Simulation summary

* Tl₃AsSe₂S (Cm), (010) face, 14.4 Å thick film: WC ionisation energy 4.48 eV
* Sn₂SSe (Pmn2₁), (100) face, 6.2 Å thick film: DFT (PBE) ionisation energy 5.11 eV
* HfGeO₄ (I4̄m2), (100) face, 7.7 Å thick film: HSE06@PBE ionisation energy 7.95 eV
* InScN2 (Cm), (010) surface, 8.9 Å film: PBE0 ionisation energy 5.38 eV